At the GGA-PBEsol level, neutral V_Ir in Ir3RhY2 [R-3m] (supercell size: 24 atoms) shows a near-Fermi-level density of states (DOS, window half-width ≈ 0.4 eV) of 0.712 states/eV per atom.
At the HSE level, Be_Mn in CrB-type BMn (sublattice concentration 1/12) shows a near-Fermi-level density of states (DOS, window half-width ≈ 0.4 eV) of 0.243 states/eV per atom, a spin polarization near EF of -16.76 %, a total magnetization of the cell of 31.11 μ_B and a largest atomic spin magnetic moment of 3.167 μ_B.
According to r2SCAN+SOC, Hg_Ga in CuGa2Ta [P4/mmm] (sublattice concentration 1/16) has a near-Fermi-level density of states (DOS, window half-width ≈ 0.4 eV) of 0.220 states/eV per atom.
According to LDA, S_Se in As3La6Se2Te [P-1] (sublattice concentration 1/6) has a near-Fermi-level density of states (DOS, window half-width ≈ 0.4 eV) of 0.369 states/eV per atom.
At the LDA level, TaMnRh6 [P4/mmm] shows a near-Fermi-level density of states (DOS, window half-width ≈ 0.4 eV) of 0.991 states/eV per atom, a spin polarization near EF of 25.72 % and a largest atomic spin magnetic moment of 2.988 μ_B.
According to LDA, neutral V_Zn (site 2 of 4) in Sc3YZn8 [P3m1] (supercell size: 36 atoms) has a near-Fermi-level density of states (DOS, window half-width ≈ 0.4 eV) of 0.852 states/eV per atom.
According to r2SCAN+SOC, K substituting for Ba in BaPt2Zn2 [I4/mmm] (1 in 5) has a near-Fermi-level density of states (DOS, window half-width ≈ 0.4 eV) of 0.355 states/eV per atom.
At the r2SCAN+D3(BJ) level, In_Mo in Br6Cs2Mo [Fm-3m] (sublattice concentration 1/4) shows a near-Fermi-level density of states (DOS, window half-width ≈ 0.4 eV) of 0.285 states/eV per atom, a spin polarization near EF of 92.38 %, a total magnetization of the cell of 5 μ_B and a largest atomic spin magnetic moment of 1.405 μ_B.
According to GGA-PBEsol, Pt_Au (site 1 of 2) in AuIn2 [P31m] (sublattice concentration 1/9) has a near-Fermi-level density of states (DOS, window half-width ≈ 0.4 eV) of 0.415 states/eV per atom.
According to r²SCAN, Ag7AuTi4 [I4mm] has a near-Fermi-level density of states (DOS, window half-width ≈ 0.4 eV) of 0.473 states/eV per atom.
At the MVS level, Ca2Pd3Ga [R-3m] shows a near-Fermi-level density of states (DOS, window half-width ≈ 0.4 eV) of 0.382 states/eV per atom.
At the r2SCAN+SOC level, Ga2Hf5Ru4Sc [I4/mmm] shows a near-Fermi-level density of states (DOS, window half-width ≈ 0.4 eV) of 0.455 states/eV per atom and an energy relative to the composition-weighted average of Sc3Ru2Ga and Hf3Ru2Ga in their P4/mmm forms of -17.08 meV per atom.